Simulation summary

H/Si(100)-(2×1) at 1 ML coverage (one H on each dimerized Si), band of the bend of SiH bonded to three Si (6 modes per cell) at the reacting site after the step Si-H* + SiCl4 → Si-SiCl3* + HCl, 1.2 nm² supercell | GGA-PBEsol (remark: not checked against measurements; the product may have lower forms) | infrared intensity per cell for polarization perpendicular to the surface: 0.8 km/mol
bare hexagonal La2O3(0001), ordered monolayer of the amine C6H7N (R-NH2 → RNH2*, R = phenyl), 4.99 molecules per nm², 2 per cell | rev-vdW-DF2 (remark: not checked against measurements) | monolayer formation energy per molecule from the uncoated substrate and the vapor (negative values favorable): -0.81 eV | SAM formation energy per area vs the unfunctionalized surface and gas-phase precursor (favorable when negative): -4.0 eV/nm²
ordered Hf₀.₅Zr₀.₅O₂ in Pc, (N_O + Ta_Hf) complex, polar orthorhombic phase, Hf and Zr in alternate (001) planes, charge +1, spin 1/2, on the O site with 2 Hf and 1 Zr at a mean 2.11 Å, about C1 symmetry, nucleus: O with 1 Ta at 2.07 Å, 1 Hf at 2.08 Å and 1 Zr at 2.20 Å, 2.64 Å from the atom with the most spin | r2SCAN on HSE06 geometries (remark: this charge is never the stable one) | nuclear quadrupole coupling constant of ¹⁷O: 1.66 MHz | ∫(ρ↑ − ρ↓) dV over the atom's Voronoi cell: 0.041 electrons
m-ZrO₂, (Al_Zr + Sr_Zr) complex, in the q = -3 charge state | r²SCAN | atoms-in-molecules (AIM) charge of one oxygen atom 1.0 Å from the defect's center: -1.44 e | atoms-in-molecules (AIM) charge of one oxygen atom 2.1 Å from the defect's center: -1.39 e | atoms-in-molecules (AIM) charge of one oxygen atom 2.3 Å from the defect's center: -1.41 e | atoms-in-molecules (AIM) charge of one oxygen atom 2.6 Å from the defect's center: -1.35 e | atoms-in-molecules (AIM) charge of one zirconium atom 2.9 Å from the defect's center: 2.62 e | atoms-in-molecules (AIM) charge of one zirconium atom 3.0 Å from the defect's center: 2.65 e
4H-SiC(0001), with one OH on each top Si atom, ordered monolayer of the aminosilane C16H34F3NSi (O-H* + R-SiMe2(NMe2) → O-SiMe2R* + HNMe2, R = 12,12,12-trifluorododecyl), 3.05 molecules per nm², 1 per cell | rev-vdW-DF2 (remark: on the hexagonally stacked one of this polytype's two terraces; the reference surface relaxed to a lower form) | N_gauche in the tails: 0 per cell | mean number of adsorbate–substrate bonds: 1 per molecule | adsorbate–substrate bond distance r(Si–O): 1.69 Å
reaction AlH3(N(CH3)3)* → AlH2(N(CH3)3)* + H* on Al-terminated RuAl(100) precovered with 2.5 Me-amd per nm², 1.61 nm² cell, Me-amd: N,N'-dimethylacetamidinate | optB88-vdW//rev-vdW-DF2 (remark: the same calculation in rev-vdW-DF2 missed its lab check on clean surfaces' barriers) | energy barrier for the surface reaction from the adsorbed initial state: 0.80 eV
bare diamond(100), with symmetric dimers (2×1), N atom (in C8H23HfN4; bonded to 2 C and Hf, and to C of the surface) of reacted Hf(NMe2)4 (split into C8H23HfN4 (on C) and H (on C)), θ = 0.99 nm⁻² | HSE06 ΔSCF on r2SCAN+rVV10 geometries (remark: its lab check passed, but had no case like this; other products may be lower) | EB(N 1s) (adsorbate-free surface E_vac = 0, calibrated to one experimental line): 404.89 eV
initially bare amorphous HfO₂, then with 0.8 HF per nm² added, recoil ejection of HfF from the surface, HfF with 5 Hf-O bonds to the surface given 27.29 eV of translational energy straight out along the normal, its Hf starting 2.00 Å under the highest atom, single run in a 1.19 nm² cell at 0 K | r2SCAN molecular dynamics (remark: a learned potential made the glass) | polar angle of the HfFO₂ flight direction upon escape from the surface: 26 ° | lateral kinetic energy of HfFO₂ as it clears the surface: 0.91 eV | kinetic part of the HfFO₂ rovibrational energy at escape: 0.85 eV | Ek(slab) when the HfFO₂ gets clear of the surface: 4.06 eV | greatest atomic displacement in the substrate at the instant the recoiling HfFO₂ escapes: 1.82 Å
amorphous InGaZnO_x (In/Ga/Zn molar ratio 2/3/1), O atom (bonded to 2 In and 1 Ga at 1.81 to 2.14 Å), pristine, quenched model 3 | r2SCAN with semicore states (remark: such values missed their lab check; a learned potential made the glass) | ¹⁷O QCC (C_Q): 4.99 MHz
beta-Si₃N₄, Rhᵢ center, charge +2, spin 1/2, about Ci symmetry, nucleus: N with 3 Si at 1.78 to 1.80 Å and 1 Rh at 2.29 Å, 2.29 Å from the atom with the most spin, mean of 2 alike, the higher in isotropic coupling's size of 2 such | HSE | ¹⁴N Fermi contact hyperfine constant: 3.34 MHz | axial part b of the ¹⁴N hyperfine interaction (A∥ = a_iso + 2b): 0.52 MHz | ¹⁴N nuclear quadrupole coupling constant: 0.67 MHz | asymmetry of the EFG tensor: 0.72 | ∫(ρ↑ − ρ↓) dV over the atom's Voronoi cell: 0.004 electrons | spin-up minus spin-down s occupation in the atom's PAW sphere: 0.001 electrons
first transition state in the aqueous oxidation of the Si-Si bond of SiF-Si at a corner of a ten-atom cage cut from silicon and capped with H, as on a (111) face (a cluster model of silicon) by H2O2 with HCl, 3 further explicit waters, etchant at 1 mol/L, its parts already together, multistep oxidation; at this point: Si-O forms and H transfer | ωB97M-V/SMD//B3LYP-D4 | bond order (Wiberg) of the Si–Si linkage to the departing fragment: 0.91 | IAO charge on the central Si atom: 0.75 e | leaving Si atom charge (IAO): 0.17 e | Si-O Wiberg bond order (forming bond): 0.32
lone Zr ad-atom on Ru(101̄0) | transition-state theory on PBEsol (remark: the same calculation in r2SCAN+rVV10 missed its lab check on barriers; only a scale, as the barrier is under 3 kT) | k_hop per path along the easiest direction (T = 25 °C): 1.2e+11 s⁻¹ | k_hop per path along the easiest direction (T = 100 °C): 1.9e+11 s⁻¹ | k_hop per path along the easiest direction (T = 250 °C): 3.2e+11 s⁻¹ | k_hop per path along the easiest direction (T = 400 °C): 4.3e+11 s⁻¹